DFT results

hydroxylated hexagonal La2O3(0001) (10.0 OH/nm²), C atom (in C9H24HfN3; bonded to 2 H, N and C; one of 3 alike) of the adsorbed product of the step O-H* + Hf(NEtMe)4 → O-Hf(NEtMe)3* + HNEtMe, surface coverage 0.83 nm⁻²
functional: r2SCAN ΔSCF on r2SCAN+rVV10 geometries
remark: not checked against measurements; one of several forms of this termination; the surface is metastable, as it has a lower form; the product may have lower forms
initial-state effect on the C 1s BE shift, referenced to C with 2 H, N and C neighbours in gas-phase tetrakis(ethylmethylamido)hafnium: -0.46 eV